Computed values

Within optB88-vdW//rev-vdW-DF2, the reaction Co(iPr-amd)2* → Co(CH3CH(CH3)NC(CH2)NCH(CH3)CH3)(iPr-amd)* + H* on Si-terminated CoSi2(111) precovered with 0.7 iPr-amd per nm² (1.49 nm² cell, iPr-amd: N,N'-diisopropylacetamidinate) (remark: the same calculation in rev-vdW-DF2 missed its lab check on clean surfaces' barriers; the barrier may be far too high, as the path may not begin at the reactant's lowest pose) is found to have an activation barrier from the adsorbed reactant of 1.62 eV and an energy of the transition state relative to the gas-phase reactant of -0.33 eV.

An H atom (of a hydroxyl; nearest O at 0.973 and 2.42 Å; its O has Ga at 2.01 Å (which has 5 O), In at 2.20 Å (6 O)) at interstitial H (charge -1; as a hydroxyl; nearest metals Ga at 2.4 Å, Ga at 2.6 Å, In at 2.7 Å, Ga at 2.9 Å and In at 2.9 Å) in amorphous indium gallium oxide with an atomic In:Ga ratio of 1:2 was studied in r2SCAN (remark: such values missed their lab check, which had only other elements; a learned potential made the glass; metals trap two of the electrons, and in HSE06 such forms are almost never as stable as charge +1; includes a lasting rearrangement of the glass), where its quadrupole coupling C_Q of ²H equals 0.277 MHz and its field-gradient asymmetry η equals 0.02.

Within r2SCAN+rVV10, the band of the O-H stretch of weakly hydrogen-bonded OH bonded to Si (one mode per cell) at the reacting site before the step O-HfCl3* + tBuOH → O-HfCl2(OtBu)* + HCl (earlier: HfCl4 binds at O-H and loses Cl as HCl) on α-cristobalite SiO2(101) with 4.9 single silanols per nm² (1.6 nm² cell) is found to have a mean length of the stretching bonds of 0.963 Å, a Cartesian force constant between the bond's two atoms (along the bond) of 49.5 eV/Å² and a hydrogen-bond length from H to O of 2.48 Å.

Within DD-PBE0 on r2SCAN geometries, indium interstitial in amorphous CaMgSi2O6 (charge: +1, configurational average over supercells) (remark: not checked against measurements; a learned potential made the glass; a lower path may be missing) is found to have a barrier to migrate 10 Å from its lowest site of 2.27 eV.

Within HSE06 on r2SCAN geometries, In:CdS in the wurtzite (P6₃mc) phase at [In] = 1.2×10²¹ cm⁻³ (6.25% of the Cd sites) (neutral dopants in a periodic supercell, lattice constants fixed at the undoped r2SCAN+rVV10 values, without SOC) (remark: not checked against measurements; the mass is rough, as the band is strongly mixed) is found to have a band velocity relative to the undoped band's (corrected for the array's band folding, at the Fermi surface) of 0.98.

Within G0W0@ωB97X-D3(BJ)//ωB97X-D3(BJ), gaseous ZrClBr (name: bromochlorozirconium) (remark: not checked against measurements) is found to have a binding energy of occupied level 1 (counted from the highest, with levels of like energy grouped) of 7.6 eV, a binding energy of occupied level 2 (counted from the highest, with levels of like energy grouped) of 8.0 eV, a binding energy of occupied level 3 (counted from the highest, with levels of like energy grouped) of 11.0 eV, a binding energy of occupied level 4 (counted from the highest, with levels of like energy grouped) of 11.5 eV, a binding energy of occupied level 5 (counted from the highest, with levels of like energy grouped) of 12.1 eV and a binding energy of occupied level 6 (counted from the highest, with levels of like energy grouped) of 13.1 eV.

Within ωB97M-V/SMD//B3LYP-D4, the first transition state in the aqueous cleavage of the Si-Ge bond of SiH2-Ge on an edge of a ten-atom cage cut from silicon and capped with H, as on a (100) face, with Si elsewhere (a cluster model of SiGe) by F⁻ (3 further explicit waters, etchant at 1 mol/L, associative path; at this point: Si-F forms) is found to have a Si-Ge Wiberg bond order (bond to the leaving group) of 0.86, an intrinsic atomic orbital charge on the central Si of 0.44 e, an intrinsic atomic orbital charge on the leaving Ge of -0.17 e and a Si-F Wiberg bond order (forming bond) of 0.14.

A freestanding 1.76 nm thick membrane with (110) surface orientation, made of Os2Al3 (space group I4/mmm, #139) (thickness of 8 atomic planes) was studied in r2SCAN, where its relaxed interlayer spacing (layers 1 and 2 from the top) equals 2.204 Å, its relaxed interlayer spacing (layers 2 and 3 from the top) equals 2.187 Å and its relaxed interlayer spacing (layers 3 and 4 from the top) equals 2.198 Å.

Se on O's site in bixbyite In2O3 (space group Ia-3) (charge +1, spin 1/2, about C1 symmetry, nucleus: In with 5 O at 2.09 to 2.24 Å and 1 Se at 2.90 Å, 2.9 Å from the atom with the most spin) was studied in PBEsol on HSE06 geometries (remark: this charge is never the stable one), where its net spin on the atom (in its Voronoi cell) equals 0.033 electrons.

An O atom (neighbours In at 2.04 Å (which has 5 O), In at 2.08 Å (6 O), In at 2.10 Å (4 O); 2.67 Å from the defect) at an O vacancy holding one H (charge -1; as H on metal; the missing O was bonded to 2 In and 2 Zn; nearest metals Zn at 1.7 Å, In at 1.9 Å, Zn at 2.2 Å, In at 2.4 Å and Zn at 3.3 Å) in a-InGaZnO (In:Ga:Zn = 3:1:1) was studied in r2SCAN (remark: not checked against measurements; a learned potential made the glass; it may ionize in a larger cell; metals trap two of the electrons, and in HSE06 such forms are almost never as stable as charge +1; without the cell's charged background, about 0.2 eV higher per unit of positive charge; with the core hole its sign may differ), where its initial-state O 1s binding-energy shift (relative to its element's mean in the defect-free film) equals -0.54 eV and its initial-state O 1s binding-energy shift (relative to the same atom without the defect) equals -0.36 eV.

an As dangling bond (backed by one As, one Ga and one In) with added SH near the interface of Al2O3 on As-terminated In0.5Ga0.5As(001) (bottom As-terminated (001) In0.5Ga0.5As/Al2O3 interface #2, site 1.3 Å into In0.5Ga0.5As) was studied in r2SCAN (remark: one site in one model; one charge is only metastable; a lower structure may be missing; the passivant doesn't stay bonded at the defect; the defect moves or rebonds away from this site; its depth differs with its charge; the same calculation in HSE06 missed its lab check), where its transition level above valence band of In0.5Ga0.5As (-1/-2) equals 0.29 eV.

a bilayer of GaSe-type In2SeTe (Te-In-In-Se from the bottom) on GaSe-type In2SeTe (Se-In-In-Te from the bottom) in AbbA AbbA stacking (sites labeled bottom to top, uppercase for anions and lowercase for cations) was studied in r2SCAN+rVV10 (remark: not checked against measurements), where its energy relative to AbbA BccB stacking equals 87.72 meV per unit cell and its interlayer spacing between the facing atomic planes equals 4.213 Å.

A Zn atom (bonded to 4 O; 3.83 Å from the defect) at interstitial H (charge -1; as a hydroxyl; nearest metals Ga at 2.4 Å, Ga at 2.6 Å, Zn at 2.7 Å, Ga at 2.8 Å and Ga at 2.8 Å) in amorphous gallium zinc oxide with an atomic Ga:Zn ratio of 1:1 was studied in r2SCAN (remark: not checked against measurements; a learned potential made the glass; metals trap two of the electrons; without the cell's charged background, about 0.2 eV higher per unit of positive charge; with the core hole its sign may differ), where its initial-state Zn 1s binding-energy shift (relative to its element's mean in the defect-free film) equals 0.02 eV and its initial-state Zn 1s binding-energy shift (relative to the same atom without the defect) equals -0.02 eV.

Within r2SCAN, an In atom (with a share of the trapped electrons; neighbours O at 2.16, 2.20, 2.29, 2.40 and 2.55 Å; nearest metal Zn at 2.65 Å; 5.23 Å from the defect) at interstitial H (charge -1; as a hydroxyl; nearest metals Ga at 2.4 Å, Ga at 2.6 Å, Ga at 2.6 Å, Zn at 2.7 Å and Zn at 2.8 Å) in a-InGaZnO (In:Ga:Zn = 1:1:4) (remark: such values missed their lab check, which had only other elements; a learned potential made the glass; it may ionize in a larger cell; metals trap two of the electrons, and in HSE06 such forms are almost never as stable as charge +1; includes a lasting rearrangement of the glass) is found to have a quadrupole coupling C_Q of ¹¹⁵In of -246 MHz and a field-gradient asymmetry η of 0.60.

Al_Zr–N_O in monoclinic ZrO2 (space group P21/c, #14) (charge +1, spin 1/2, on the O site with 3 Zr at a mean 2.09 Å, about C1 symmetry, nucleus: Zr with 6 O at 2.03 to 2.30 Å and 1 N at 2.24 Å, 2.24 Å from the atom with the most spin) was studied in r2SCAN on HSE06 geometries (remark: this charge is never the stable one; the isotropic part is numerically unsure by about 3 MHz; the isotropic part lacks core polarization; in a test radical the isotropic part was over 25% off the all-electron value), where its isotropic ⁹¹Zr hyperfine coupling a equals 8.53 MHz.

Within r2SCAN, Pnma NiSi(010) ∥ TaN(0001) (WC-type, Ta-terminated) coincidence interface with Cl on an Si site (site of lowest segregation energy, one solute atom per 1.42 nm², near-coincidence match of 5:19 surface cells, in-plane rotation 7.4°, misfit accommodated by straining TaN 3.5% and -3%) (remark: an idealized interface, with no sites tried inside the TaN) is found to have a shortest Cl-Ta distance from the solute of 2.37 Å, a shortest Cl-Si distance from the solute of 2.69 Å, a shortest Cl-Ni distance from the solute of 2.87 Å, a shortest Cl-N distance from the solute of 3.08 Å, a Bader charge of the Cl solute of -0.78 e and a Voronoi volume of the Cl solute of 15.4 Å³.